{"compound": "niobium tin sulfide NbSn₂S₆", "system": "nanosheet", "method": "DFT (PBEsol)", "DOS within ~0.4 eV of EF [states/eV per atom]": 0.283}
{"compound": "ZrNiB4", "space_group": "Cmmm", "method": "WC", "DOS within ~0.4 eV of EF [states/eV per atom]": 0.310}
{"compound": "Sc2Pt3Al", "space_group": "R-3m", "system": "neutral Al-on-Pt antisite, 24-atom cell", "method": "r²SCAN+rVV10", "DOS within ~0.4 eV of EF [states/eV per atom]": 0.495}
{"compound": "chromium manganese arsenide CrMnAs", "space_group": "P4/nmm", "system": "Zn(Mn), 1 in 8", "method": "optB86b-vdW", "DOS within ~0.4 eV of EF [states/eV per atom]": 0.879, "spin polarization near the Fermi level [%]": -1.06, "total spin magnetic moment of the cell [μ_B]": 1.745, "largest on-site spin moment [μ_B]": 2.751}
{"compound": "L11 PtCu", "system": "Ti(Cu), 1 in 16", "method": "r²SCAN+SOC", "DOS within ~0.4 eV of EF [states/eV per atom]": 0.472}
{"compound": "epsilon-Fe", "system": "Sn(Fe), 1 in 36", "method": "DFT (PBEsol)", "remark": "doubtful: it relaxed to a cell whose proportions differ from the given one's by over 8%", "DOS within ~0.4 eV of EF [states/eV per atom]": 1.207, "spin polarization near the Fermi level [%]": 1.53, "total spin magnetic moment of the cell [μ_B]": 4.006, "largest on-site spin moment [μ_B]": 1.159}
{"compound": "L12 Pt3In", "space_group": "Pm-3m", "system": "Bi substituting for Pt, 8.33% Bi", "method": "DFT (PBEsol)", "DOS within ~0.4 eV of EF [states/eV per atom]": 0.372}
{"compound": "ZrRhCuSi2", "space_group": "I-4m2", "system": "neutral Cu vacancy, 25-atom cell", "method": "r2SCAN meta-GGA", "DOS within ~0.4 eV of EF [states/eV per atom]": 0.461}
{"compound": "SnSTe", "space_group": "R3m", "system": "Sn(Te)[0] (3-fold site), 24-atom cell", "method": "v2-sregTM", "DOS within ~0.4 eV of EF [states/eV per atom]": 0.351}
{"compound": "LaFePtB2", "space_group": "F222", "method": "DFT (PBEsol)", "remark": "doubtful: it relaxed to a cell whose proportions differ from the given one's by over 8%", "DOS within ~0.4 eV of EF [states/eV per atom]": 0.481, "isotropic shear modulus μ (Hill approximation) [GPa]": 86.14, "isotropic Young's modulus in the Voigt–Reuss–Hill (VRH) scheme [GPa]": 214.2, "polycrystalline Poisson's ratio ν (Hill average)": 0.243, "polycrystalline P-wave velocity [km s⁻¹]": 5.146, "transverse sound velocity vt of the polycrystalline aggregate [km s⁻¹]": 2.997}
{"compound": "NbSnS2Se2", "space_group": "P-3m1", "system": "neutral Se vacancy, 24-atom cell", "method": "rVV10", "DOS within ~0.4 eV of EF [states/eV per atom]": 0.317}
{"compound": "La₂Rh₃Au intermetallic", "space_group": "R3̄m", "system": "Cu(Rh), 1 in 12", "method": "r2SCAN meta-GGA", "DOS within ~0.4 eV of EF [states/eV per atom]": 0.619}